Calculated properties

r²SCAN run on Cs3PoF8 (space group I-42m) finished: net spin moment (with spin-orbit coupling) = 0.99 μB per formula unit
r2SCAN+rVV10 run on ordered YTe0.5Se0.25S0.25 (space group P2/m, No. 10) finished: electrons per atom (filled shells, Y 4d) = 2.2, electrons per atom (filled shells, Te 5s) = 1.6, band centre from the Fermi level (filled shells, Te 5s) = -12.65 eV, electrons per atom (filled shells, Te 5p) = 4.6, band centre from the Fermi level (filled shells, Te 5p) = -4.23 eV, electrons per atom (filled shells, Se 4p) = 4.5
r2SCAN+rVV10 run on SnCaSr2S4 (space group P2/m, No. 10) finished: bulk modulus = 58 GPa
HSE06 run on Ni2NaAtO6 (space group R3, No. 146) finished: calculated band gap = 1.58 eV
r²SCAN run on Pd4Rh2La2B (space group P4/mmm, No. 123) finished: interband ε2 (0.5 eV) = 19, interband ε2 (0.75 eV) = 13, interband ε2 (1 eV) = 6.7, interband ε2 (1.25 eV) = 4.7, interband ε2 (1.5 eV) = 10, interband ε2 (2 eV) = 28
r²SCAN run on CsCl-type ruthenium monosilicide finished: mean Bader charge (Ru) = -0.77 e, mean Bader charge (Si) = 0.77 e
r²SCAN run on HfPt4Cu3 (space group I4/mmm) finished: absorption of a small sphere in water (400 to 700 nm) = 11 μm²/μm³, absorption of a small sphere in water (700 to 1350 nm) = 5.1 μm²/μm³
r²SCAN run on beta-cadmium oxalate finished: nearest neighbours (C–O) = 1.25 Å, nearest neighbours (Cd–O) = 2.25 Å
r²SCAN run on HfRh8Sb2 (space group Immm) finished: unscreened plasma energy of free electrons = 2.68 eV, least unscreened plasma energy over polarisations = 2.39 eV, lowest plasmon = 21.39 eV, plasmonic quality −ε1/ε2 at 633 nm = 0.06, sunlight absorbed by an opaque piece = 36 %, daylight through a 10 nm film = 16 %
r2SCAN+rVV10 run on Bi5Ca2Sr4 (space group Ibam, No. 72) finished: field gradient Vzz (Ca) = 1.76 ×10²¹ V/m², field gradient's asymmetry (Ca) = 0.07, quadrupole coupling size (Ca) = 1.73 MHz, highest NQR line (Ca) = 0.371 MHz
r²SCAN run on YPd2Au8 (space group C2/m) finished: volume = 17.8 Å³ per atom
r²SCAN run on Mn4LaSi2 (space group P4_2/mnm, No. 136) finished: bulk modulus = 80 GPa